[r2SCAN+U with independent particles and r2SCAN+U's gap, at long wavelengths] HfVO4 (C2/m): long-wave birefringence by independent particles = 0.207, long-wave refractive index by independent particles = 2.22
[r2SCAN with independent particles and HSE06's gap, at long wavelengths] ordered Ga0.2Al0.8Sb (Imm2, orthorhombic): long-wave birefringence by independent particles = 0.009, long-wave refractive index by independent particles = 3.24
[r2SCAN with independent particles and HSE06's gap, at long wavelengths] Ag2AsCuO4 (P1, triclinic): long-wave birefringence by independent particles = 0.165, long-wave refractive index by independent particles = 2.36
[r2SCAN+U with independent particles and r2SCAN+U's gap, at long wavelengths] Na4CuO3 (Cc): long-wave birefringence by independent particles = 0.231, long-wave refractive index by independent particles = 1.84
[r2SCAN with independent particles and HSE06's gap, at long wavelengths] Ca2Sn3O8 (C2/m): long-wave birefringence by independent particles = 0.044, long-wave refractive index by independent particles = 1.82
[r2SCAN+U with independent particles and r2SCAN+U's gap, at long wavelengths] Ca3Mo2O7 (Cc, monoclinic): long-wave birefringence by independent particles = 0.242, long-wave refractive index by independent particles = 2.32
[r2SCAN with independent particles and G0W0's gap, at long wavelengths] BeCd4Se5 (I-4, tetragonal): long-wave birefringence by independent particles = 0.011, long-wave refractive index by independent particles = 2.42
[r2SCAN+rVV10 with independent particles and HSE06's gap, at long wavelengths] AlInMnS4 (R3m, rhombohedral): long-wave birefringence by independent particles = 0.156, long-wave refractive index by independent particles = 2.38
[r2SCAN with independent particles and HSE06's gap, at long wavelengths] AsBr2Rb5S4 (Amm2, orthorhombic): long-wave birefringence by independent particles = 0.013, long-wave refractive index by independent particles = 1.76
[r2SCAN with independent particles and HSE06's gap, at long wavelengths] orthorhombic indium(III) tungstate: long-wave birefringence by independent particles = 0.007, long-wave refractive index by independent particles = 1.74
[r2SCAN with independent particles and HSE06's gap, at long wavelengths] AuSeO3 (P-1): long-wave birefringence by independent particles = 0.315, long-wave refractive index by independent particles = 2.13
[r2SCAN with independent particles and HSE06's gap, at long wavelengths] potassium aluminium molybdate (P-3m1, trigonal): long-wave birefringence by independent particles = 0.036, long-wave refractive index by independent particles = 1.82